ωB97M-V//ωB97X-D3(BJ) gives gaseous Hf(MeCp)(NMe2) (name: (dimethylamido)(methylcyclopentadienyl)hafnium) (remark: a ground state's spin is unsure; spin-contaminated) a Hf 6s share of the orbital emptied by vertical ionization of 50 %, a Hf 5d share of the orbital emptied by vertical ionization of 44 % and a root-mean-square radius of the orbital emptied by vertical ionization of 1.9 Å.
r²SCAN gives an O atom (bonded to 4 In; 2.54 Å from the defect) (the higher in coupling of 2 such) at interstitial H (charge -1; as H on metal; nearest metals In at 1.7 Å, In at 2.1 Å, In at 3.1 Å, Ga at 3.2 Å and Ga at 3.4 Å) in amorphous phase of In-Ga-Zn-O with 4:1:1 cation stoichiometry (remark: such values missed their lab check; a learned potential made the glass; usually not the lowest form at this charge) a quadrupole coupling C_Q of ¹⁷O of 3.34 MHz and a field-gradient asymmetry η of 0.35.